Formula  Space group  System  Functional  Remark  Result
aluminum nitride  -  nitrogen self-interstitial (Nᵢ), charge 0, spin 1/2, about Cs symmetry, nucleus: N with 1 N at 1.36 Å and 3 Al at 1.84 to 2.23 Å, part of the defect, 1.36 Å from the atom with the most spin  r2SCAN on HSE06 geometries  in a test radical the isotropic part was over 25% off the all-electron value  ¹⁴N Fermi contact hyperfine constant 12.2 MHz; b(¹⁴N) in A∥ = a + 2b 13.4 MHz
gallium(III) nitride  -  gallium-site vacancy complexed with a substitutional aluminum impurity at the gallium site (V_{Ga}–Al_{Ga}), charge -1, spin 1, about C1 symmetry, nucleus: N with 3 Ga at 1.92 to 1.93 Å, with the most spin, mean of 2 alike  PBEsol on HSE06 geometries  -  ¹⁴N Fermi contact hyperfine constant 12.4 MHz; b(¹⁴N) in A∥ = a + 2b 14.5 MHz; ¹⁴N quadrupole coupling constant e²qQ/h 2.36 MHz; spin-up minus spin-down electron count in the atom's Voronoi cell 0.640 electrons
beta-Si3N4  P63/m  Al on Si's site next to a vacancy of N, charge +1, spin 1/2, on the N site with 3 Si at a mean 1.73 Å, about Cs symmetry, nucleus: N with 3 Si at 1.69 to 1.76 Å, 1.69 Å from the atom with the most spin  DD-PBE0 on HSE06 geometries  this charge is never the stable one  ¹⁴N Fermi contact hyperfine constant 17.4 MHz; b(¹⁴N) in A∥ = a + 2b 3.20 MHz; ¹⁴N quadrupole coupling constant e²qQ/h -2.03 MHz; spin-up minus spin-down electron count in the atom's Voronoi cell 0.063 electrons
sinoite (disilicon dinitride oxide)  -  oxygen-site vacancy complexed with a nitrogen antisite on the oxygen site (V_{O}–N_{O}), charge +2, spin 1/2, about Cs symmetry, nucleus: N with 3 Si at 1.70 to 1.73 Å, 2.78 Å from the atom with the most spin, mean of 2 alike  HSE06  -  ¹⁴N Fermi contact hyperfine constant 1.56 MHz; b(¹⁴N) in A∥ = a + 2b 1.97 MHz; ¹⁴N quadrupole coupling constant e²qQ/h -2.02 MHz; ηQ 0.01; spin-up minus spin-down electron count in the atom's Voronoi cell 0.031 electrons; s-projected spin magnetization within the atom's PAW sphere 0.001 electrons
InGaZnO4  P2/m  Li on Zn's site next to N on O's site, Ga and Zn ordered in rows, charge +3, spin 1/2, on the O site with 2 Ga and 2 Zn at a mean 1.99 Å, about C1 symmetry, nucleus: N with 2 O at 1.32 to 1.38 Å and 1 Li at 1.86 Å, part of the defect and with the most spin  DD-PBE0 on HSE06 geometries  -  ¹⁴N Fermi contact hyperfine constant 39.5 MHz; b(¹⁴N) in A∥ = a + 2b 39.4 MHz; ¹⁴N quadrupole coupling constant e²qQ/h 5.22 MHz; spin-up minus spin-down electron count in the atom's Voronoi cell 0.619 electrons